r²SCAN+rVV10 run on Hf(NEtMe)4 adsorbed on fluorinated β-Ga2O3(010), with 2.9 terminal F and 8.7 bridging F per nm², coverage 0.49 per nm², intact (remark: the surface is metastable, as it has a lower form; a bond of the surface opens) finished: shortest bond from adsorbate Hf to surface F = 2.18 Å, shortest bond from adsorbate N to surface Ga = 1.99 Å, largest change in Hf-N bond length on adsorption = 0.237 Å, largest change in C-N bond length on adsorption = 0.080 Å, largest change in C-H bond length on adsorption = -0.017 Å